Calculated properties

Heusler TiFe2Sn (Fm-3m), (110) face, 6.3 Å film by SevenNet-0 (machine-learned potential) → surface energy per unit area 1.69 J/m2
RuIr (Pmmn), (001) face, 14.2 Å film by rev-vdW-DF2 (remark: doubtful: it includes the strain energy of another functional's geometry) → surface energy per unit area 4.06 J/m2
ordered Sr0.2Ca0.8S (R-3m), (11-20) face, 4.0 Å film by SevenNet-l3i5 (machine-learned potential) → surface energy per unit area 0.72 J/m2
Rb2PdC2 (P-3m1), (11-20) face, 5.5 Å film by DFT (PBE) → surface energy per unit area 0.20 J/m2
InAl2P3 (Imm2), (010) face, 11.9 Å film by r2SCAN meta-GGA (remark: doubtful: it includes the strain energy of another functional's geometry) → surface energy per unit area 1.03 J/m2
ordered Hg0.5Zn0.5Se (R3m), (11-20) face, 10.4 Å film by PET-MAD-S 1.6 (machine-learned potential) → surface energy per unit area 0.26 J/m2
GaBAsSb (R3m), (11-20) face, 7.6 Å film by PBE+D3(BJ) (remark: doubtful: it includes the strain energy of another functional's geometry) → surface energy per unit area 0.94 J/m2
NaSi2N3 (Cmc21), (110) face, 14.3 Å film by CHGNet 0.3.0 (machine-learned potential) → surface energy per unit area 1.13 J/m2
PdNi (R-3m), (10-10) face, 4.6 Å film by DFT (PBEsol) → surface energy per unit area 2.03 J/m2
Cd2ZnS2Se (Imm2), (100) surface, 6.1 Å film by DFT (PBEsol) → surface energy per unit area 0.45 J/m2
Ca2SbBr (P-6m2), (11-20) surface, 10.6 Å film by SCAN (remark: doubtful: it includes the strain energy of another functional's geometry) → surface energy per unit area 0.15 J/m2
Li3N (P6/mmm), (10-10) surface, 15.6 Å film by DFT (PBE) (remark: doubtful: it includes the strain energy of another functional's geometry) → surface energy per unit area 0.47 J/m2